Calculated properties

Calculations on O2 adsorbate on chlorinated P2_1/c HfO2(-111), 2.3 terminal and 6.9 bridging Cl nm⁻² (adsorbed without dissociation, 0.76/nm²) with ωB97M-V//r2SCAN+rVV10 (remark: not checked against measurements) yield an adsorption energy E_ads (negative = exothermic) of -0.13 eV.
Calculations on the Σ5 (310)[001] symmetric tilt grain boundary in fcc Rh with PBEsol (remark: not checked against measurements) yield a W_sep of 4.44 J m⁻².
Calculations on Si3Ge in the P-4m2 structure with 12.5% Al occupancy of the Ge sublattice (1.5×10²¹ cm⁻³) (ordered alloy, neutral dopants in a periodic supercell, undoped r2SCAN lattice parameters, without SOC) with HSE06 on r2SCAN geometries (remark: not checked against measurements) yield a ratio of doped to pristine band group velocity at the Fermi level, with supercell folding corrected for of 0.99, a band-unfolding weight on the Fermi surface of 83 %, an Al-projected weight of the band at EF of 5.6 % and a contribution of the replaced host atom to the band at the Fermi surface before doping of 4.2 %.
Calculations on a 4-layer stack of BN in Ab Ca Ab Ba stacking (stacking listed bottom to top, anions in uppercase) with LDA (remark: not checked against measurements; the LDA lacks long-range dispersion) yield an interlayer binding energy Eb per interface of 10.20 meV/Å².
With rev-vdW-DF2, we obtain for the surface reaction cyclo[C(CCH2)CHCHCHCH]* → cyclo[C(CCH2)CCHCHCH]* + H* on a CsCl-type RuSi(110) surface terminated by both Ru and Si (remark: the barrier may be too low, as DFT didn't follow the whole path) a C–H distance in the transition state, breaking bond of 1.67 Å, a magnitude of the TS imaginary frequency with the slab atoms held fixed of 647 cm-1, a net charge on the adsorbate at the saddle point (Bader partitioning) of -1.42 e and an E_ZPE(TS) − E_ZPE(IS) of -0.16 eV.
With HSE06 + Boltzmann transport with a constant mean free path, we obtain for Re3B (Cmcm) (r2SCAN structure, axes a < c < b) (remark: not checked against measurements) a three-axis average of the transverse orbital MR at a field-mean free path product of 100 T nm of 2.2 %, a three-axis average of the transverse orbital MR at a field-mean free path product of 1000 T nm of 38 %, an orbital contribution to the longitudinal magnetoresistance at Bλ = 100 T nm, averaged over x, y and z of 1.2 % and an orbital contribution to the longitudinal magnetoresistance at Bλ = 1000 T nm, averaged over x, y and z of 17 %.
Calculations on the reaction O-H* + SiMe2(NMe2)2 → O-SiMe2(NMe2)* + HNMe2 (SiMe2(NMe2)2 = bis(dimethylamino)dimethylsilane) on hydroxylated ZrO2(-111) in the monoclinic phase, with 4.5 bridging OH/nm² (supercell area 1.33 nm², p_gas = 10 Pa) with transition-state theory on rev-vdW-DF2//r2SCAN+rVV10 (remark: this method missed its lab check on sticking probabilities) yield a common logarithm of the rate coefficient for the reverse process (per second) at 250 °C of -1.5 and a log10 of the reaction probability per surface collision at 250 °C of -4.7.
With PBEsol (partly with r2SCAN force constants) + T-matrix and Boltzmann transport, we obtain for the point defect Se_As in aluminum arsenide (AlAs) (charge state +1, free-carrier scattering neglected) (remark: the same calculation in r2SCAN missed its lab check on dopants that give free carriers; the defect's scattering is probably a little low; the change in the bonds probably reaches beyond the atoms calculated) a number density of defects degrading the 300 K lattice thermal conductivity by 10% of 1.2e+20 per cm³.
Calculations on the Sn–La pair (neutral atoms, isolated) (lowest-lying state found, classical elastic scattering, repulsive part of the interaction, vs. relative kinetic energy) with scalar-relativistic PBE0 (remark: not checked against measurements) yield a transport cross section at 100 eV of 6.06 Å², a transport cross section at 300 eV of 3.77 Å², a transport cross section at 1000 eV of 2.11 Å² and a transport cross section at 3000 eV of 1.13 Å².
Calculations on Si substituting for Al at the coincidence interface of NiAl(110) with Si-terminated 3C-SiC(111) (substituting on the most compressed Al site, one solute atom per 1.16 nm², matched at 10:14 surface cells, rotated by 10.9°, SiC strained by 1.4% and -0.6%) with r2SCAN (remark: not checked against measurements; an idealized interface, with no sites tried inside the SiC) yield a ΔE_seg from a substitutional site in bulk NiAl (negative = attractive) of -0.13 eV.
With vdW-DF2, we obtain for B2H6 on O-terminated TiN(111), with a full O layer occupying the next N layer's sites (adsorbed without dissociation, 1.08/nm²) (remark: not checked against measurements; an idealized termination) an adsorption energy E_ads (negative = exothermic) of -0.24 eV.
Calculations on CHNH adsorbed on C49 TiSi2(021) with Si termination (a < c < b setting) with optB88-vdW//rev-vdW-DF2 (remark: the same calculation in rev-vdW-DF2 missed its lab check) yield a formation energy E_f with respect to gaseous CH4, NH3 and H2 of 0.98 eV.